Calculations on the gas-phase silylation TaH3Cp2 + SiH4 → TaH3(SiH3)Cp + CpH with transition-state theory with Eckart tunneling on ωB97M-V//ωB97X-D3(BJ) (remark: not checked against measurements) yield a log₁₀[k∞(100 °C)/(cm³ molec⁻¹ s⁻¹)] of -43.4, a log₁₀[k∞(200 °C)/(cm³ molec⁻¹ s⁻¹)] of -36.9, a log₁₀[k∞(300 °C)/(cm³ molec⁻¹ s⁻¹)] of -32.8 and a log₁₀[k∞(400 °C)/(cm³ molec⁻¹ s⁻¹)] of -29.9.

With transition-state theory with Eckart tunneling on PBE0-D3(BJ)//ωB97X-D3(BJ), we obtain for the gas-phase ligand exchange Sn(CH3)4 + Si(CH3)3(N(CH3)2) → Sn(N(CH3)2)(CH3)3 + Si(CH3)4 (remark: not checked against measurements) a log₁₀[k∞(100 °C)/(cm³ molec⁻¹ s⁻¹)] of -47.2, a log₁₀[k∞(200 °C)/(cm³ molec⁻¹ s⁻¹)] of -40.9, a log₁₀[k∞(300 °C)/(cm³ molec⁻¹ s⁻¹)] of -36.7 and a log₁₀[k∞(400 °C)/(cm³ molec⁻¹ s⁻¹)] of -33.7.

With transition-state theory with Eckart tunneling on r2SCAN-D4//ωB97X-D3(BJ), we obtain for the gas-phase protolysis MgCp2 + HCOOH → Mg(HCOO)Cp + CpH (remark: the same calculation in ωB97M-V missed its lab check on rates; overstated, as the saddle lies below the reactants) a log₁₀[k∞(100 °C)/(cm³ molec⁻¹ s⁻¹)] of -9.6, a log₁₀[k∞(200 °C)/(cm³ molec⁻¹ s⁻¹)] of -10.1, a log₁₀[k∞(300 °C)/(cm³ molec⁻¹ s⁻¹)] of -10.8 and a log₁₀[k∞(400 °C)/(cm³ molec⁻¹ s⁻¹)] of -11.2.

Calculations on the gas-phase protolysis Al(C2H5)F2 + HF → AlF3 + C2H6 with transition-state theory with Eckart tunneling on CCSD(T)//ωB97X-D3(BJ) (remark: the same calculation in ωB97M-V missed its lab check on rates; overstated, as the saddle lies below the reactants) yield a log₁₀[k∞(100 °C)/(cm³ molec⁻¹ s⁻¹)] of -11.2, a log₁₀[k∞(200 °C)/(cm³ molec⁻¹ s⁻¹)] of -11.6, a log₁₀[k∞(300 °C)/(cm³ molec⁻¹ s⁻¹)] of -11.8 and a log₁₀[k∞(400 °C)/(cm³ molec⁻¹ s⁻¹)] of -12.0.

Calculations on the gas-phase abstraction In(CH3)3 + F → In(CH2)(CH3)2 + HF with transition-state theory with Eckart tunneling on PBE0-D3(BJ)//ωB97X-D3(BJ) (remark: in ωB97M-V at 300 °C it's limited by collisions, so only an upper bound; overstated, as the saddle lies below the reactants; the pair may be trapped as a complex) yield a log₁₀[k∞(100 °C)/(cm³ molec⁻¹ s⁻¹)] of -9.3, a log₁₀[k∞(200 °C)/(cm³ molec⁻¹ s⁻¹)] of -9.2, a log₁₀[k∞(300 °C)/(cm³ molec⁻¹ s⁻¹)] of -9.2 and a log₁₀[k∞(400 °C)/(cm³ molec⁻¹ s⁻¹)] of -9.1.

Calculations on the gas-phase ligand exchange Ir(acac)(cod) + TiCl4 → Ir(cod)Cl + Ti(acac)Cl3 (acac: acetylacetonate, cod: 1,5-cyclooctadiene) with transition-state theory with Eckart tunneling on PW6B95-D3(BJ)//ωB97X-D3(BJ) (remark: not checked against measurements; overstated, as the saddle lies below the reactants) yield a log₁₀[k∞(100 °C)/(cm³ molec⁻¹ s⁻¹)] of -14.4, a log₁₀[k∞(200 °C)/(cm³ molec⁻¹ s⁻¹)] of -14.7, a log₁₀[k∞(300 °C)/(cm³ molec⁻¹ s⁻¹)] of -14.9 and a log₁₀[k∞(400 °C)/(cm³ molec⁻¹ s⁻¹)] of -15.1.

Calculations on the gas-phase reaction Mo(CH2CHCH2)4 + HCOOH → Mo(CH2CHCH2)3(HCOO) + CH3CHCH2 with transition-state theory with Eckart tunneling on PBE0-D3(BJ)//ωB97X-D3(BJ) (remark: the same calculation in ωB97M-V missed its lab check on rates; part of the path wasn't followed, so the barrier may be higher) yield a log₁₀[k∞(100 °C)/(cm³ molec⁻¹ s⁻¹)] of -27.3, a log₁₀[k∞(200 °C)/(cm³ molec⁻¹ s⁻¹)] of -24.6, a log₁₀[k∞(300 °C)/(cm³ molec⁻¹ s⁻¹)] of -22.7 and a log₁₀[k∞(400 °C)/(cm³ molec⁻¹ s⁻¹)] of -21.4.

Calculations on the metathesis reaction In(CH3)3 + TiCl4 → In(CH3)2Cl + Ti(CH3)Cl3 in the gas phase with transition-state theory with Eckart tunneling on r2SCAN-D4//ωB97X-D3(BJ) (remark: not checked against measurements; part of the path wasn't followed, so the barrier may be higher; overstated, as the saddle lies below the reactants) yield a log₁₀[k∞(100 °C)/(cm³ molec⁻¹ s⁻¹)] of -15.9, a log₁₀[k∞(200 °C)/(cm³ molec⁻¹ s⁻¹)] of -15.8, a log₁₀[k∞(300 °C)/(cm³ molec⁻¹ s⁻¹)] of -15.7 and a log₁₀[k∞(400 °C)/(cm³ molec⁻¹ s⁻¹)] of -15.6.

Calculations on the metathesis reaction SiBr2(CH3)2 + Al(CH3)3 → SiBr(CH3)3 + Al(CH3)2Br in the gas phase with transition-state theory with Eckart tunneling on PW6B95-D3(BJ)//ωB97X-D3(BJ) (remark: not checked against measurements) yield a log₁₀[k∞(100 °C)/(cm³ molec⁻¹ s⁻¹)] of -27.2, a log₁₀[k∞(200 °C)/(cm³ molec⁻¹ s⁻¹)] of -24.8, a log₁₀[k∞(300 °C)/(cm³ molec⁻¹ s⁻¹)] of -23.2 and a log₁₀[k∞(400 °C)/(cm³ molec⁻¹ s⁻¹)] of -22.0.

Calculations on the gas-phase protolysis Sc(MeCp)3 + CH3OH → Sc(CH3O)(MeCp)2 + MeCpH (MeCpH: 1-methylcyclopentadiene) with transition-state theory with Eckart tunneling on PW6B95-D3(BJ)//ωB97X-D3(BJ) (remark: the same calculation in ωB97M-V missed its lab check on rates; overstated, as the saddle lies below the reactants) yield a log₁₀[k∞(100 °C)/(cm³ molec⁻¹ s⁻¹)] of -13.0, a log₁₀[k∞(200 °C)/(cm³ molec⁻¹ s⁻¹)] of -13.3, a log₁₀[k∞(300 °C)/(cm³ molec⁻¹ s⁻¹)] of -13.5 and a log₁₀[k∞(400 °C)/(cm³ molec⁻¹ s⁻¹)] of -13.6.

With transition-state theory with Eckart tunneling on PBE0-D3(BJ)//ωB97X-D3(BJ), we obtain for the gas-phase abstraction Ir(cod)Cp + OH → Ir(cyclo[CH2CH2CHCHCH2CHCHCH])Cp + H2O (cod: 1,5-cyclooctadiene) (remark: not checked against measurements; overstated, as the saddle lies below the reactants) a log₁₀[k∞(100 °C)/(cm³ molec⁻¹ s⁻¹)] of -9.6, a log₁₀[k∞(200 °C)/(cm³ molec⁻¹ s⁻¹)] of -10.2, a log₁₀[k∞(300 °C)/(cm³ molec⁻¹ s⁻¹)] of -10.7 and a log₁₀[k∞(400 °C)/(cm³ molec⁻¹ s⁻¹)] of -11.0.

With transition-state theory with Eckart tunneling on ωB97M-V//ωB97X-D3(BJ), we obtain for the vapor-phase conversion of WOF4 and SiCl3 into WOF3 and SiCl3F by an abstraction mechanism (remark: not checked against measurements; strong spin-orbit coupling is left out) a log₁₀[k∞(100 °C)/(cm³ molec⁻¹ s⁻¹)] of -18.3, a log₁₀[k∞(200 °C)/(cm³ molec⁻¹ s⁻¹)] of -17.6, a log₁₀[k∞(300 °C)/(cm³ molec⁻¹ s⁻¹)] of -17.1 and a log₁₀[k∞(400 °C)/(cm³ molec⁻¹ s⁻¹)] of -16.7.